Calculated properties

Crystal & Space group & Case & Functional & Remark & Energy of substitution [eV] \\
\hline
NaScIn2Cl6 & R3, rhombohedral & Br on the Cl site (Br_{Cl}) (next to 1 Na and 1 Sc), 1 in 18 & vdW-DF3-opt1 & doubtful: it includes the strain energy of another functional's geometry & 0.37 \\
Cu2HgGeS2Se2 & Fmm2, orthorhombic & In on the Hg site (In_{Hg}), 1 in 4 & PET-OMat-S (machine-learned potential) & - & -0.41 \\
BaCa2MgSe4 & Cmcm, orthorhombic & Cl on the Se site (Cl_{Se}) (next to 4 Ca), 1 in 16 & DFT-PBEsol & - & 0.00 \\
Ca2HgSn & Fm-3m, cubic & Ag on the Hg site (Ag_{Hg}), 1 in 8 & SG4 & - & 0.47 \\
PdAuNiSn2 & P3m1, trigonal & Bi on the Sn site (Bi_{Sn}) (next to 3 Ni and 3 Pd), 1 in 12 & rMS-RPBEl & doubtful: it includes the strain energy of another functional's geometry & 0.99 \\
α-NiMoO4 & - & Co on the Mo site (Co_{Mo}) (site 2 of 2), 1 in 4 & r2SCAN+rVV10 & doubtful: it includes the strain energy of another functional's geometry & 6.94 \\
YPt3Ga3 & R-3, rhombohedral & Sr on the Y site (Sr_{Y}), 1 in 4 & PET-OMat-S (machine-learned potential) & - & 1.49 \\
BaSe3 & P21212 & P substituting for Se (site 2 of 3), 1 in 24 & DFT-HSE06 & doubtful: it includes the strain energy of another functional's geometry & 1.81 \\
KAgSe & P4/nmm, tetragonal & Cd on the Ag site (Cd_{Ag}), 1 in 8 & DFT (LDA) & doubtful: it includes the strain energy of another functional's geometry & 0.31 \\
LiLa2FeO6 & R-3, rhombohedral & In on the Li site (In_{Li}), 1 in 4 & r2SCAN+rVV10 & not the ground state & 1.19 \\
Sr3HfGe2O9 & P-3m1, trigonal & Se on the O site (Se_{O}) (next to 1 Ge and 1 Hf), 1 in 27 & DFT-PBEsol & - & 5.63 \\
La3Cu2Al3 & P21/m & Zn substituting for Cu, 1 in 8 & DFT-PBEsol & - & -0.21 \\
InGaP2 & P-4m2, tetragonal & Si on the Ga site (Si_{Ga}) (site 3 of 3), 1 in 8 & DFT (LDA) & doubtful: it includes the strain energy of another functional's geometry & 1.12 \\
Be2Nb3 & P4/mbm & V substituting for Nb (12-fold site), 1 in 18 & MACE-MPA-0 (machine-learned potential) & - & 0.21 \\
Mo3Al8 & C2/m, monoclinic & Li on the Al site (Li_{Al}) (site 4 of 4), 1 in 24 & optB88-vdW & doubtful: it includes the strain energy of another functional's geometry & 0.92 \\
InAl9Sb10 & P1, triclinic & Sn on the Al site (Sn_{Al}) (site 9 of 9), 1 in 18 & MACE-MPA-0 (machine-learned potential) & - & 0.61 \\
CdAlSbSe & R3m, rhombohedral & Sn on the Sb site (Sn_{Sb}), 1 in 16 & PBEsol+D3(BJ) & doubtful: it includes the strain energy of another functional's geometry & 1.24 \\
ScTl2BiS4 & P2/m, monoclinic & Pb on the Bi site (Pb_{Bi}), 1 in 4 & DFT-PBEsol & - & 0.38 \\
MnFe4 & R-3m, rhombohedral & Cu on the Mn site (Cu_{Mn}), 1 in 7 & DFT-HSE06 & doubtful: it includes the strain energy of another functional's geometry & -0.90 \\
B5N4As & Imm2 & Zn-on-B substitution (next to 3 N), 1 in every 25 substituted & DFT (LDA) & doubtful: it includes the strain energy of another functional's geometry & 2.31 \\
TaW3 & P4/mmm, tetragonal & Mo on the W site (Mo_{W}) (next to 8 W), 1 in 24 & DFT-HSE06 & doubtful: it includes the strain energy of another functional's geometry & 0.04 \\
NbIr & Pmma, orthorhombic & Mg on the Nb site (Mg_{Nb}) (site 2 of 2), 1 in 12 & r2SCAN+SOC & doubtful: it includes the strain energy of another functional's geometry & 0.60 \\
Si5C & P-4m2, tetragonal & S on the C site (S_{C}), 1 in 8 & PET-MAD-S 1.6 (machine-learned potential) & - & -0.55 \\
MnPt2Se6 & - & P on the Se site (P_{Se}) (next to 1 Mn and 2 Pt) in a sheet, 1 in 18 & DFT-r2SCAN & - & 1.17 \\